First-principles data

When Ba2LaNbO6 in C2/m (+2% uniaxial strain along [010]) is calculated with vdW-DF-C09, the total energy per atom referenced to zero strain is 2.822 meV atom⁻¹ and the tension-positive uniaxial stress is 2.786 GPa.